When Na4U3HfN8 [R-3m, No. 166] is calculated with DFT-r2SCAN, the calculated E_g^SOC is 0.36 eV.
When In4Sn3 [P21/m] is calculated with DFT-r2SCAN, the calculated E_g^SOC is 0.00 eV.
When AgInBi2 [P4/mmm, No. 123] is calculated with r2SCAN+rVV10, the calculated E_g^SOC is 0.00 eV.
We ran DFT-r2SCAN on Ca4IrGa [C2/c, No. 15] and found that its calculated E_g^SOC is 0.00 eV.
When BaPd2Au10 [Fmmm, No. 69] is calculated with DFT-r2SCAN, the calculated E_g^SOC is 0.00 eV.
When BaMgHgBi2 [P3m1, No. 156] is calculated with r2SCAN+rVV10, the calculated E_g^SOC is 0.00 eV.
When In4Se3S2 [C2/m, No. 12] is calculated with DFT-HSE06, the calculated E_g^SOC is 0.00 eV.
We ran DFT-r2SCAN on La8AgAu2 [C2/m] and found that its calculated E_g^SOC is 0.00 eV.
When TaRu4Ga3 [I4/mmm] is calculated with DFT-r2SCAN, the calculated E_g^SOC is 0.00 eV.
When Mg3TaPd12 [P4/mmm, No. 123] is calculated with DFT-r2SCAN, the calculated E_g^SOC is 0.00 eV.
We ran r2SCAN+rVV10 on Ag4MnTe4 [I-42m] and found that its calculated E_g^SOC is 0.00 eV.
We ran DFT-r2SCAN on Pd2PtAu9 [P4/mmm, No. 123] and found that its calculated E_g^SOC is 0.00 eV.
When FeRu4Ir3 [Pmn21, No. 31] is calculated with DFT-r2SCAN, the calculated E_g^SOC is 0.00 eV.
When PtCu4Ga [P-3m1] is calculated with DFT-r2SCAN, the calculated E_g^SOC is 0.00 eV.
We ran DFT-r2SCAN on NbW2Mo3 [Imma, No. 74] and found that its calculated E_g^SOC is 0.00 eV.
We ran DFT-r2SCAN on K2PaWO6 [Fm-3m, No. 225] and found that its calculated E_g^SOC is 0.00 eV.
When Ti2CrIr [P4/mmm, No. 123] is calculated with DFT-r2SCAN, the calculated E_g^SOC is 0.00 eV.
We ran DFT-HSE06 on WC-type hafnium monosulfide [P-6m2, No. 187] and found that its calculated E_g^SOC is 0.00 eV.
We ran DFT-r2SCAN on Ca2La3Sn4 [P21/c, No. 14] and found that its calculated E_g^SOC is 0.00 eV.
We ran DFT-HSE06 on Bi2CuSnS5 [Cmc21, No. 36] and found that its calculated E_g^SOC is 0.00 eV.
When Ba2SrSn2Sb4 [C2/m, No. 12] is calculated with DFT-HSE06, the calculated E_g^SOC is 0.00 eV.
When Ba2InBi2 [P4/mbm, No. 127] is calculated with r2SCAN+rVV10, the calculated E_g^SOC is 0.00 eV.
When Pd2TiTe3 [P21/m, No. 11] is calculated with r2SCAN+rVV10, the calculated E_g^SOC is 0.00 eV.
We ran DFT-r2SCAN on Ba2Au7Al [P-4m2] and found that its calculated E_g^SOC is 0.00 eV.
When Bi4CoFe3O12 [P1] is calculated with DFT-HSE06, the calculated E_g^SOC is 2.60 eV.
We ran DFT-HSE06 on Rb4TlZn3F12 [Im-3m, No. 229] and found that its calculated E_g^SOC is 1.41 eV.
When Cr2Rh3Pt3 [Pmmm, No. 47] is calculated with DFT-r2SCAN, the calculated E_g^SOC is 0.00 eV.
We ran DFT-r2SCAN on TaNb7 [I4/mmm, No. 139] and found that its calculated E_g^SOC is 0.00 eV.
We ran r2SCAN+rVV10 on SnBi3Sb4 [Amm2, No. 38] and found that its calculated E_g^SOC is 0.00 eV.
When SnTeI6 [C2/m, No. 12] is calculated with r2SCAN+rVV10, the calculated E_g^SOC is 0.00 eV.
We ran DFT-r2SCAN on CaPd2Sn2 [C2/m, No. 12] and found that its calculated E_g^SOC is 0.00 eV.
We ran r2SCAN+rVV10 on KAgCmTe3 [Cmcm] and found that its calculated E_g^SOC is 0.00 eV.